First-principles data

formula & space group & case & method & remark & average electron effective mass [m_0] & measured \\
\hline
Pb5S2SeTe2 & I4mm & - & PBE & - & 1.46 & - \\
MoS2 (molybdenum disulphide) & - & freestanding sheet, biaxial strain ε_∥ = -2.4% & RPBE & doubtful & 0.80 & - \\
CdF2 & - & sheet & GLLB-SC & - & 0.65 & - \\
ZrPtS4 & P2/m & - & vdW-DF-C09 & - & 0.43 & - \\
SnGeSiN4 & Pm & - & PBE & - & 0.27 & - \\
Tl4SnS4 & P-43m & - & PBEsol & - & 0.37 & - \\
GeSi3O8 & P312 & - & SCAN & - & 0.68 & - \\
CdMg3Sn2O8 & Imm2 & under +2.25% shear between [010] and [100] & PBEsol & - & 0.26 & - \\
SbAsF6 & Pm & under +3.6% shear between [100] and [010] & PBE+D3(BJ) & - & 1.60 & - \\
Ge2N2O & Cmc21 & (001)-plane biaxial strain: +1%, cell clamped out of plane & PBEsol & - & 0.31 & - \\
MgCl2 (magnesium chloride) & P42/mnm & (001)-plane biaxial strain: +2%, cell clamped out of plane & PBE & - & 0.38 & - \\
Y2GaInN4 & I-4m2 & at the lattice parameters of Y2ScInN4 & PBE & - & 0.15 & - \\
In2O3 (indium(III) oxide) & P3121 & ε_biax = +1% in the (11-20) plane & r2SCAN & - & 0.14 & unstrained In2O3 (Ia-3): electron mass = 0.3 m_e (crystalline) \\
Al5P3As2 & R3m & - & PBE & - & 0.33 & - \\
LaAlZrO5 & Amm2 & P = 6 GPa & r2SCAN & - & 0.65 & - \\
CdSnO2 & P4/nmm & - & LDA & - & 0.45 & - \\